DFT results

Within HSE, a magnesium–vacancy defect pair (Mg_{Hf}–V_{O}) in o-HfO2 [No. 29] (charge -1, spin 1/2, on the O site with 3 Hf at a mean 2.10 Å, about C1 symmetry, nucleus: O with 2 Hf at 2.00 to 2.08 Å and 1 Mg at 2.12 Å, 3.18 Å from the atom with the most spin) (remark: the electron may be partly the host's own) is found to have a principal ¹⁷O hyperfine value (smallest in size) of -20.0 MHz, a principal ¹⁷O hyperfine value (middle in size) of -20.1 MHz, a principal ¹⁷O hyperfine value (largest in size) of -29.3 MHz and a core-polarization part of the isotropic ¹⁷O hyperfine coupling of 2.10 MHz.